Simulation summary

formula & space group & functional & result \\
\hline
Ba7Sr4Ca & C2/m & r2SCAN & volume 60.7 A^3/atom \\
Pt$_7$Ca$_2$BaB$_2$ & R$\bar{3}$m & r2SCAN & plasma energy 3.09 eV; root-mean-square Fermi velocity 5.24 ×10⁵ m/s; ρλ 28.6 ×10⁻¹⁶ Ω m²; lowest free-carrier plasma energy 2.70 eV; max. plasma freq. 3.75 eV; resistivity × MFP along the best axis 21.1 ×10⁻¹⁶ Ω m² \\